Simulation summary

Formula; Symmetry; Method; Average distance from Hf to its 5 nearest neighbors [Å]
Pb4HfZrTi2O12; Imm2; GGA-PBE; 2.052